In2GeSiO7 in Cm by PBEsol -> shortest center-to-vertex distance in the Ge coordination polyhedron 1.750 Å, longest Ge–X distance (X = first-shell neighbor) 1.761 Å
monoclinic GePdPt3Si3 in Pm, monoclinic by PBE -> shortest center-to-vertex distance in the Ge coordination polyhedron 2.520 Å, longest Ge–X distance (X = first-shell neighbor) 2.941 Å
monoclinic Ge2Ni3PtSi2 in Pm, monoclinic by PBEsol -> shortest center-to-vertex distance in the Ge coordination polyhedron 2.305 Å, longest Ge–X distance (X = first-shell neighbor) 2.888 Å
monoclinic Ge2InSbTe5 in Cm, monoclinic by PBE -> shortest center-to-vertex distance in the Ge coordination polyhedron 2.741 Å, longest Ge–X distance (X = first-shell neighbor) 3.416 Å
monoclinic GeN2OSi in Cm, monoclinic, -0.8% biaxial strain in the (100) plane by PBE (remark: doubtful) -> shortest center-to-vertex distance in the Ge coordination polyhedron 1.788 Å
GeSi2N4 in P21/m by PBEsol -> shortest center-to-vertex distance in the Ge coordination polyhedron 1.816 Å, longest Ge–X distance (X = first-shell neighbor) 1.851 Å
monoclinic Bi2GeSnTe5 in Cm, monoclinic by PBEsol -> shortest center-to-vertex distance in the Ge coordination polyhedron 2.824 Å, longest Ge–X distance (X = first-shell neighbor) 3.149 Å
orthorhombic GeO6Si2 in C222, orthorhombic, -0.8% uniaxial strain along [001] by PBEsol (remark: doubtful) -> shortest center-to-vertex distance in the Ge coordination polyhedron 1.748 Å, longest Ge–X distance (X = first-shell neighbor) 1.748 Å
monoclinic ordered TiSi0.5Ge0.5 in C2/m, monoclinic by PBEsol -> shortest center-to-vertex distance in the Ge coordination polyhedron 2.665 Å, longest Ge–X distance (X = first-shell neighbor) 3.058 Å
Sn4PbGe3 in Pm by PBEsol -> shortest center-to-vertex distance in the Ge coordination polyhedron 2.483 Å, longest Ge–X distance (X = first-shell neighbor) 2.704 Å
Ru2GeSi in P21 by PBEsol -> shortest center-to-vertex distance in the Ge coordination polyhedron 2.430 Å, longest Ge–X distance (X = first-shell neighbor) 2.993 Å
monoclinic ordered Sn1.5Ge1.5N4 in Pm, monoclinic by PBEsol -> shortest center-to-vertex distance in the Ge coordination polyhedron 1.829 Å, longest Ge–X distance (X = first-shell neighbor) 1.907 Å